First-principles data

Formula, Case, Functional, Remark, Result
the W-terminated WC-type WC(0001) / hcp Ru(0001) junction, "listed from the bottom up, matched at 13:16 surface cells, strained by up to 1.5%, each crystal's close-packed rows turned from the last one's by 14°", r2SCAN + Landauer transport, this method missed its lab check on sharp joins of pure metals; an idealized interface, areal resistance 5.38 fΩ m²; ⟨R⟩ for electrons incident from the bottom WC 39.8 %; R̄ (incident from top Ru) 92.8 %; ballistic Landauer conductance per unit area 0.1234 ×10¹⁵ S/m²
the reaction chain-C6* → CCCC* + C2* on Si-terminated Mo3Si(110), chain-C6: a chain of bare carbon atoms, harmonic transition-state theory on rev-vdW-DF2, this method missed its lab check on barriers, "log10 kf(200 °C) in s⁻¹ 1.8; log10 kf(300 °C) in s⁻¹ 3.9; log10 kf(400 °C) in s⁻¹ 5.3; log10(k_rev/s⁻¹) at 300 °C, per site at unit coverages 3.8"
amorphous indium gallium zinc oxide with an atomic ratio of In:Ga:Zn = 4:1:1, "In atom (bonded to 6 O; 3.71 Å from the defect) at an O vacancy holding one H (charge +1; as H on metal; the missing O was bonded to 4 In; nearest metals In at 2.0 Å, In at 2.1 Å, In at 2.2 Å, In at 2.8 Å and In at 3.7 Å)", r2SCAN meta-GGA, "such values missed their lab check, which had only other elements; a learned potential made the glass", nuclear quadrupole interaction constant C_Q(¹¹⁵In) 258 MHz; EFG tensor asymmetry 0.62
B-doped wurtzite GaN with B on 6.25% of cation sites, "zero stress, one Ga45B3N48 special quasirandom structure (SQS)", HSE06 hybrid DFT, not checked against measurements, a lattice parameter 3.144 Å; c lattice parameter 5.116 Å
"HexSH adsorbed on Ru(0001), with a quarter layer of O in hcp hollows (2×2)", "coverage 0.99 per nm², intact", vdW-DF2, not checked against measurements, "adsorption energy, negative when adsorption is favourable -1.42 eV"
protonolysis reaction WO2Cl2(g) + HCOOH(g) → WO2(HCOO)Cl(g) + HCl(g), -, ωB97M-V//ωB97X-D3(BJ), this method missed its lab check on transition metals' reaction enthalpies, heat of reaction ΔH at 298 K 12.2 kJ/mol; reaction free energy ΔG at 100 °C and 1 bar 22.2 kJ/mol; reaction free energy ΔG at 200 °C and 1 bar 25.0 kJ/mol; reaction free energy ΔG at 300 °C and 1 bar 27.6 kJ/mol; reaction free energy ΔG at 400 °C and 1 bar 30.1 kJ/mol
gaseous RhOCl2, name: dichlorooxorhodium, CCSD(T)//ωB97X-D3(BJ), not checked against measurements; spin-contaminated, EA_vert 2.85 eV
MoOBr2(a) → MoBr2(a) + O(a) on the Mo(110) facet, -, r2SCAN+rVV10//rev-vdW-DF2, "the same calculation in rev-vdW-DF2 missed its lab check; the saddle has no imaginary mode on a rigid slab; the barrier may be too low, as DFT didn't follow the whole path", "forward barrier Ea,fwd, referenced to the adsorbed reactant 0.00 eV"
"hydroxylated rutile SnO2(110), with 4.7 terminal OH and 4.7 bridging OH per nm²", "butanethiol adsorbed, supercell area of 1.29 nm²", transition-state theory on rev-vdW-DF2//r2SCAN+rVV10, not checked against measurements; sensitive to the slab's thickness, kB T² d ln k_des/dT for molecular desorption at 250 °C 0.49 eV; log10 of the rate coefficient for molecular desorption in s⁻¹ at 150 °C 11.3; log10 of the rate coefficient for molecular desorption in s⁻¹ at 250 °C 12.4
gaseous RuF5⁻, "quintet, anion of: ruthenium pentafluoride", ωB97M-V//ωB97X-D3(BJ), a ground state's spin is unsure, Eel(S = 1) − Eel(S = 2) 0.03 eV
pair of neutral Cd and Sn atoms in vacuum, "lowest state identified, spin-unrestricted SCF", scalar-relativistic r2SCAN, -, number of unpaired electrons (nα − nβ) at r = 1.5 Å 2; number of unpaired electrons (nα − nβ) at r = 1.6 Å 2; number of unpaired electrons (nα − nβ) at r = 1.8 Å 2; number of unpaired electrons (nα − nβ) at r = 2 Å 2; number of unpaired electrons (nα − nβ) at r = 2.2 Å 2; number of unpaired electrons (nα − nβ) at r = 2.4 Å 2
"Ce-substituted HfO2 (monoclinic, P21/c) with a Ce cation fraction of 6.25%", "Hf30Ce2O64 SQS supercell, one configuration, matched to the polar phase's (001) plane at +1% biaxial strain, own lowest-energy orientation", DFT-LDA, not checked against measurements, "mean static dielectric constant at fixed strain 18.9; clamped out-of-plane static dielectric constant with the long axis normal to the film and the 2-fold axis in-plane 15.7; orientationally averaged ε∞ 5.17; lowest eigenvalue of the clamped static dielectric tensor 15.4; intermediate principal static dielectric constant at constant strain 20.0; maximum principal static dielectric constant, strain-clamped 21.2"
elementary step Ti(CH3)Cl* + * → TiCl* + CH3* on Si-terminated TiSi2(111) in the C54 phase, -, harmonic transition-state theory on rev-vdW-DF2, this method missed its lab check on barriers, "log10 kf(200 °C) in s⁻¹ 11.9; log10 kf(300 °C) in s⁻¹ 12.1; log10 kf(400 °C) in s⁻¹ 12.2; log10(k_rev/s⁻¹) at 300 °C, per site at unit coverages 8.5"
pair of neutral H and Sb atoms in vacuum, "lowest-lying state found, measured from the free-atom dissociation limit", scalar-relativistic MP2, not checked against measurements, E_int at R = 1.2 Å 1.689 eV; E_int at R = 1.3 Å -0.163 eV; E_int at R = 1.4 Å -1.283 eV
Lu-doped wurtzite Al0.75Sc0.25N with Lu on 4.17% of cation sites, "zero stress, single Al34Sc12Lu2N48 SQS, homogeneous polarization switching via the nonpolar h-BN-like phase", r2SCAN+rVV10, -, transition-state cell volume normalized per cation site 21.81 Å³; c/a ratio at the transition state 1.282; theoretical energy band gap (at the transition state) 2.17 eV
P21/c monoclinic phase of Hf0.5Zr0.5O2 with La dopants at 6.25% of cation sites and charge-neutralizing O vacancies at 1.56% of sites, "Hf15Zr15La2O63 SQS supercell, one configuration, matched to the polar phase's (111) plane at +3% biaxial strain, own lowest-energy orientation", HSE06 on r2SCAN+rVV10 geometries, not checked against measurements, relative energy (polar Pca2_1 film = 0) -32.5 meV per formula unit